DFT results

Task: estimate the CCSD(T) at the basis limit result for Al(CH3) insertion into H3CH2Si-SH.
Answer: insertion barrier 43.89 kJ/mol and reaction energy -166.46 kJ/mol